First-principles data

compound  symmetry  case  method  result
orthorhombic RhKGeS4  Imma, no. 74  -  MACE-MPA-0 (machine-learned potential)  lowest optical phonon at the zone centre (negative if imaginary) -112.4 cm⁻¹
monoclinic PdSc2Si2  C2/m, no. 12  -  HSE06 hybrid DFT  lowest optical phonon at the zone centre (negative if imaginary) 103.9 cm⁻¹
Ag6Bi2SC4O16  Fd-3  -  DFT (PBEsol)  lowest optical phonon at the zone centre (negative if imaginary) -37.18 cm⁻¹
triclinic C6H22Br4N2Sn  P-1, no. 2  at 1 GPa  r2SCAN+D3(BJ)  lowest optical phonon at the zone centre (negative if imaginary) 38.71 cm⁻¹
tetragonal SnAl2BaO6  P4/mmm, no. 123  -  SevenNet-0 (machine-learned potential)  lowest optical phonon at the zone centre (negative if imaginary) -80.46 cm⁻¹
trigonal IrMgCsCl6  P312, no. 149  -  DFT (PBEsol)  lowest optical phonon at the zone centre (negative if imaginary) 42.09 cm⁻¹; mean electronic relative permittivity 3.050; onset of strong absorption (10 per μm) 4.070 eV; reflectance at 589 nm 12.04 %; refractive index at 589 nm 2.062; extinction coefficient at 589 nm 0.008
orthorhombic AlNi6Mo5  Immm, no. 71  -  MACE-MPA-0 (machine-learned potential)  lowest optical phonon at the zone centre (negative if imaginary) 93.39 cm⁻¹
trigonal ZnCd2S2Se  P3m1, no. 156  at 6 GPa  Stillinger-Weber (force field)  lowest optical phonon at the zone centre (negative if imaginary) 75.01 cm⁻¹
monoclinic Si2H2Cl4  P21/c, no. 14  at 3 GPa  rVV10  lowest optical phonon at the zone centre (negative if imaginary) 53.26 cm⁻¹
trigonal HfSrTeO6  P312, no. 149  -  SevenNet-l3i5 (machine-learned potential)  lowest optical phonon at the zone centre (negative if imaginary) 90.81 cm⁻¹
cubic Ti2Ta  Fd-3m, no. 227  -  DFT (PBEsol)  lowest optical phonon at the zone centre (negative if imaginary) -52.17 cm⁻¹
monoclinic Pd7Au3  C2/m, no. 12  -  EAM (force field)  lowest optical phonon at the zone centre (negative if imaginary) 55.77 cm⁻¹
monoclinic Sc4SSe5  C2/m, no. 12  -  PET-OMAD-S (machine-learned potential)  lowest optical phonon at the zone centre (negative if imaginary) 62.57 cm⁻¹
orthorhombic Li6Mg2Sr  Immm, no. 71  -  MACE-MPA-0 (machine-learned potential)  lowest optical phonon at the zone centre (negative if imaginary) -131.2 cm⁻¹
tetragonal CuCsF4  P4/mmm, no. 123  -  DFT-LDA  lowest optical phonon at the zone centre (negative if imaginary) 61.65 cm⁻¹
orthorhombic Mg5OSe4  Immm, no. 71  -  DFT (PBEsol)  lowest optical phonon at the zone centre (negative if imaginary) -220.5 cm⁻¹
orthorhombic SnCdK2  Cmcm, no. 63  -  DFT-LDA  lowest optical phonon at the zone centre (negative if imaginary) 50.06 cm⁻¹
tetragonal Al2Ni5U  I4/mmm, no. 139  -  DFT (PBEsol)  lowest optical phonon at the zone centre (negative if imaginary) 102.2 cm⁻¹
hexagonal AlCu3CdMg  P63mc, no. 186  -  DFT (PBEsol)  lowest optical phonon at the zone centre (negative if imaginary) 87.23 cm⁻¹
monoclinic C28H16N2  C2/c, no. 15  at 6 GPa  r2SCAN+D3(BJ)  lowest optical phonon at the zone centre (negative if imaginary) -36.30 cm⁻¹
orthorhombic BiLi9Sb2  Immm, no. 71  +1.5% (001) biaxial strain, out-of-plane dimension fixed  DFT (PBEsol)  lowest optical phonon at the zone centre (negative if imaginary) 37.61 cm⁻¹
Nb10Mo  C2/m  -  DFT (PBEsol)  lowest optical phonon at the zone centre (negative if imaginary) 115.6 cm⁻¹
IrHgTe4  P2/m  -  DFT (PBEsol)  lowest optical phonon at the zone centre (negative if imaginary) 46.37 cm⁻¹
rhombohedral InKBr3  R-3, no. 148  -  DFT (PBEsol)  lowest optical phonon at the zone centre (negative if imaginary) 34.26 cm⁻¹